- beta-Si3N4 [P63/m, No. 176], C_Si-H_i associate, M_tot = 0 μ_B at q = +1, M_tot = 1 μ_B at q = 0: HISS (remark: one charge is never the lowest (negative U)) generalised configuration coordinate offset ΔQ between the +1 and 0 charge states 1.29 amu^½ Å, maximum ionic displacement between the +1 and 0 charge states 0.77 Å
- O vacancy near the amorphous Al2O3/amorphous SiO2 interface, distance to interface 1 = 0.6 Å, in a-Al2O3, nearest neighbors 1 × Al, 1 × Si: HSE06 (remark: one site in one model; a lower structure may be missing; this method missed its lab check; includes rebonding) mass-weighted structural difference between the equilibrium geometries in charge states +2 and 0 12.3 amu^½ Å